Calculated properties

With PBEsol on HSE06 geometries, we obtain for a W–N defect pair (W_Hf–N_O) in HZO (HfZrO4) (Pc, No. 7) (polar orthorhombic phase, Hf and Zr in alternate (001) planes, charge -1, spin 1, on the O site with 2 Hf and 2 Zr at a mean 2.19 Å, about C1 symmetry) a total spin population on the Hf atoms of 0.06 electrons, a total spin population on the N atoms of 0.08 electrons, a total spin population on the O atoms of 0.39 electrons, a total spin population on the W atoms of 1.33 electrons and a total spin population on the Zr atoms of 0.14 electrons.
Calculations on a Ti–N defect pair (Ti_Hf–N_O) in monoclinic hafnium dioxide (P2_1/c, No. 14) (charge +2, spin 1/2, on the O site with 3 Hf at a mean 2.08 Å, about C1 symmetry) with PBEsol on HSE06 geometries yield a total spin population on the Hf atoms of 0.03 electrons, a total spin population on the N atoms of 0.70 electrons, a total spin population on the O atoms of 0.29 electrons and a total spin population on the Ti atoms of -0.03 electrons.